DFT results

When Ru2 cluster on Rh(111) (putative global minimum, unreacted with the surface) is calculated with PBEsol (remark: the same calculation in r2SCAN+rVV10 missed its lab check; its magnetic state differs between methods), the cluster binding energy per atom vs. separated adatoms on the surface (positive = bound) is 0.49 eV, the reaction energy for cluster(N) → cluster(N−1) + isolated adatom, all adsorbed is 0.98 eV, the ΔE per atom relative to bulk metal is 1.92 eV and the per-atom atomisation energy of the adsorbed cluster into gas-phase atoms, leaving the clean slab is 5.85 eV.

We ran HSE06-D3(BJ)//r2SCAN+rVV10 with a ωB97M-V cluster correction on the reaction F* + H* → HF(g) (recombinative desorption) at an atom of a step's edge and the lower terrace's nearest (Si-F and C-H) on otherwise H-covered 4H-SiC(000-1) with bilayer steps (2.62 nm² cell) (remark: r2SCAN+rVV10 missed its lab check on barriers; a state with two lone dangling bonds may have a lower, spin-polarized form; the saddle may be that of another motion) and found that its Ea is 4.81 eV and its reverse activation energy from the adsorbed products is 0.02 eV.

We ran r2SCAN on r2SCAN+rVV10 geometries on a Cl atom (in AlClHO; bonded to Al) of the adsorbed product of the step O-AlCl2* + H2O → O-AlCl(OH)* + HCl (earlier: AlCl3 monomer binds at O-H and loses Cl as HCl) on low-cristobalite SiO₂ (101) facet terminated by single silanols at 4.9/nm² (adsorbed at a surface density of 0.61 × 10¹⁴ per cm²) (remark: the product may have lower forms) and found that its net Bader charge of the chlorine atom in the ground state is -0.81 e, its Cl Bader charge (core-hole state, incl. hole charge) is 0.04 e and its increase in the adsorbate's Bader electron population with the core hole (an overestimate of the charge transfer) is 0.11.

When nitrogen substituting for oxygen in amorphous indium gallium zinc oxide (In:Ga:Zn = 3:2:1) (O site originally coordinated by Zn (2.01 Å) and two In (2.04 and 2.10 Å)) is calculated with HISS (remark: a learned potential made the glass; not checked against measurements, and a related check on crystals missed; one site in one model), the O-vacancy filling reaction energy vs. ½N₂ (q_empty = 0, q_filled = -1, EF at CBM, favorable below zero) is 0.35 eV and the O-vacancy filling reaction energy vs. ½N₂ (q_empty = +2, q_filled = -1, EF at CBM, favorable below zero) is -0.10 eV.

We ran PBEsol on r2SCAN+rVV10 geometries on a substrate-free film of 4 cation layers cut parallel to (110) from crystalline GeO₂ of the α-PbO₂ structure type (Pbcn) (clean slab, indexed to a 4.3 × 5.3 × 4.8 Å bulk cell) (remark: not checked against measurements) and found that its E_surf (mean of both faces) is 1.3 J m-2, its energy with the rutile-structured bulk (P42/mnm) taken as zero is 428.3 meV per cation, its parent-crystal energy referenced to the bulk P42/mnm rutile phase is 98.0 meV per cation and its absolute vacuum-level difference between the two surfaces is 0.01 eV.

When N adlayer on the mixed Co/Si-terminated CoSi₂(110) surface (supercell area of 1.21 nm²) is calculated with optB88-vdW//rev-vdW-DF2 (remark: not checked against measurements; the surface itself rearranges; at best metastable in rev-vdW-DF2; may be far too high, as forms that rebuild the surface were set aside), the average formation energy per adsorbate at a coverage of 10.7 nm⁻², relative to gas-phase N₂ is -0.55 eV.

When a Sr(Zr) center in monoclinic ZrO₂ is calculated with DD-RSH-CAM, the ε(0/-2) − Ev is 1.98 eV and the Ec − ε(0/-2) is 4.31 eV.

When an O atom (bonded to 2 Ga and 2 Zn; to 1 In, 1 Ga and 1 Zn without the defect; 3.91 Å from the defect) at interstitial H (charge -1; as a hydroxyl; nearest metals Ga at 2.4 Å, Ga at 2.4 Å, In at 2.6 Å, In at 2.7 Å and In at 2.9 Å) in amorphous InGaZnO₄ quenched at 3 K/ps is calculated with r2SCAN (remark: such values missed their lab check; a learned potential made the glass; metals trap two of the electrons, and in HSE06 such forms are almost never as stable as charge +1), the ¹⁷O quadrupole coupling constant (C_Q) is -1.78 MHz and the quadrupolar asymmetry is 0.84.

We ran r2SCAN+rVV10 on the band of the antisymmetric C-H stretch of CH3 bonded to N (mixed with the symmetric C-H stretch of CH3 bonded to C; the lower in wavenumber of 2 such; 2 modes per cell) at the reacting site after the step Hf(NEtMe)4 → Hf(NEtMe)3* + NEtMe* on β-Si₃N₄(0001) with no adsorbed species (1.5 nm² surface cell) (remark: the product may have lower forms) and found that its mean bond distance of the stretching bonds is 1.099 Å, its Cartesian harmonic force constant k coupling the two atoms along their bond is 27.9 eV/Å² and its weight of the assigned motion in the band is 74 %.

We ran ωB97M-V/SMD//B3LYP-D4 on H₃PO₄-promoted Si–O bond cleavage by water in the titanium silicate cluster Si(OH)₃-OTi(OH)₃ in aqueous solution (1 M etchant, 3 more waters treated explicitly, associative channel) (remark: this method missed its lab check; includes the metal's uptake of water; the metal may hold too few waters; forms with a further bridge, which can be much lower, were left out) and found that its ΔGRC relative to isolated reactants (T = 25 °C) is 10.6 kJ/mol, its Gibbs free energy of the first intermediate (adduct) relative to the separated reactants at 25 °C is 56.1 kJ/mol, its relative Gibbs energy of TS2 (hydrogen transfer, 25 °C, separated reactants as zero) is 86.5 kJ/mol, its Gibbs energy ΔG of the 2nd intermediate (addition complex) relative to the infinitely separated reactants at 25 °C is 81.0 kJ/mol, its ΔG(TS3, Si–O cleavage + H transfer) vs. separated reactants at 25 °C is 84.5 kJ/mol and its ΔGPC relative to isolated reactants (T = 25 °C) is 34.2 kJ/mol.

We ran RPBE on Ta in Im3̄m (under negative hydrostatic pressure) (remark: past the first instability in r2SCAN) and found that its negative pressure −P at an average linear strain of 20% is 33.8 GPa and its negative pressure −P at an average linear strain of 22% is 33.0 GPa.

We ran PBE0-D3(BJ) on the gas-phase reaction WBr2 → WBr + Br (remark: a ground state's spin is unsure) and found that its interatomic distance from tungsten to the bromine atom of the leaving ligand in the reactant is 2.399 Å, its total bond order to the leaving ligand (Wiberg-Mayer analysis) is 0.98, its relaxed force constant of the cleaved bond, before cleavage is 227 N/m, its Bader charge of the leaving ligand in the reactant is -0.53 e and its vertical electronic dissociation energy (unrelaxed fragments) is 383 kJ/mol.

We ran optB88-vdW//rev-vdW-DF2 on the IrSi (201) surface in Pnma (outer planes as cut: IrSi/Ir/Si/Si at depths of 0.0/0.2/0.6/0.9 Å, axes: 5.6 × 3.3 × 6.3 Å) (remark: not checked against measurements) and found that its E_surf is 2.4 J m-2.

We ran RPBE ΔSCF on r2SCAN+rVV10 geometries on a C atom (bonded to 2 C and O) of intact adsorbed hexafluoroacetylacetone (enol) on (111) surface of TiN with a full oxygen overlayer where the next nitrogen layer would lie and hydrogen on every third oxygen atom (adsorbed at a surface density of 1.08 × 10¹⁴ per cm²) (remark: not checked against measurements; an idealized termination; a bond of the surface opens) and found that its core-level C 1s binding-energy shift (relative to C bonded to O and 2 C in gaseous Hhfac, 1.31, 1.36 and 1.52 Å from its heavy neighbours, after adding the adsorbate-free surface's work function) is -4.70 eV.

We ran r2SCAN+rVV10 on a gain peak (mostly the O-H stretch of hydrogen-bonded OH bonded to two Al; the 2nd highest in wavenumber of 3 such) in the infrared difference spectrum (after less before, reacting groups only, field normal to the surface, 20 cm-1 line width) of the step O-H* + MoF6 → O-MoF5* + HF on hydroxylated α-Al₂O₃(0001) surface with 15.3 bridging OH groups per nm² (1.4 nm² surface cell) (remark: such values missed their lab check in r2SCAN+rVV10; the product may have lower forms) and found that its harmonic normal-mode frequency is 3768 cm⁻¹.

We ran r2SCAN ΔSCF on r2SCAN+rVV10 geometries on a C atom (bonded to 2 H, O and C) of gaseous butanol (BuOH) (free gas-phase molecule) and found that its vacuum-referenced C 1s core-level binding energy calibrated against one experimental peak is 292.09 eV, its C 1s XPS peak shift in binding energy, referenced to C with 4 bonded H neighbours in CH₄ vapour is 1.25 eV, its initial-state contribution to the carbon 1s chemical shift from carbon with 4 bonded hydrogen neighbours in CH₄ vapour is 1.78 eV and its C 1s core-level shift minus its initial-state part, relative to C bonded to 4 H in gas-phase CH₄ is -0.53 eV.

We ran r2SCAN with HSE06 band edges on a P(O) center in corundum-type Ga₂O₃ (remark: this method missed its lab check) and found that its maximum stable charge state is 7 e and its minimum stable charge state is -1 e.

We ran ωB97M-V/SMD//B3LYP-D4 with 12 explicit outer waters and a learned potential's vibrations on the aqueous conversion of [Zr(C2H2O3)(OH)2(H2O)3] (pentagonal bipyramidal, singlet, ligand bound by 1 alcohol O and 1 carboxyl O) to [Zr(C2H2O3)(OH)2(H2O)2] (octahedral, singlet, ligand bound by 1 alcohol O and 1 carboxyl O) (balanced by liquid water; ligand, in any protonation state: glycolate) (remark: not checked against measurements; unsure by about 10 kJ/mol) and found that its standard ΔG at 25 °C is 15.0 kJ/mol.

When the Li + Hg system (two neutral atoms in free space) (pair energy minus the sum of the isolated-atom energies, lowest state found) is calculated with scalar-relativistic PBE0 (remark: not checked against measurements), the pair potential V(r) at r = 1.5 Å is 6.202 eV, the pair potential V(r) at r = 1.6 Å is 4.433 eV, the pair potential V(r) at r = 1.8 Å is 2.227 eV, the pair potential V(r) at r = 2 Å is 1.010 eV, the pair potential V(r) at r = 2.2 Å is 0.376 eV and the pair potential V(r) at r = 2.4 Å is 0.060 eV.

We ran RPBE on rescaled r2SCAN geometries on a free-standing 0.72 nm thick (0001) film of TaN in P-6m2 (5 atomic layers, both faces Ta-terminated) (remark: this method missed its lab check on elements' work functions) and found that its workfunction ϕ is 4.97 eV.

We ran one-shot HSE06 on r2SCAN+rVV10 orbitals and geometries on a free-standing (101) film of 8 cation layers cut from non-polar orthorhombic (Pbcn) HfO2 (indexed on a 4.9 × 5.7 × 5.2 Å cell, with 3 H2O taken up on each face per 41 Å² cell) (remark: not checked against measurements; sensitive to the arrangement of H) and found that its IP − IP_bare (each from the bulk valence band edge and averaged over both faces) is -0.33 eV.

We ran rev-vdW-DF2 on crystalline TiBr₄ (molecular crystal, space group Pa-3, 8 formula units per primitive cell) and found that its density ρ is 3.525 g cm⁻³, its lattice constant is 11.147 Å and its lowest zone-centre optical phonon wavenumber is 26 cm⁻¹.

When the electron-induced loss of a singly charged fluorine cation from gas-phase HfF₂Cl leaving neutral HfFCl and 2 free electrons is calculated with CCSD(T)//ωB97X-D3(BJ) (remark: not checked against measurements; spin-contaminated), the thermochemical onset at 0 K is 24.06 eV.

We ran r2SCAN on a Pᵢ center in c-BN (remark: this charge state isn't settled) and found that its nearest-neighbour P–N distance, charge state 0 is 1.68 Å.